{"formula": "ordered Mg0.75Zn0.25Te0.5Se0.5", "sg": "Cmmm, no. 65", "xc": "PET-OMAD-S (machine-learned potential)", "E_mix (ref. Mg3ZnTe4 and Mg3ZnSe4, both Cmmm) [meV atom⁻¹]": 27.55}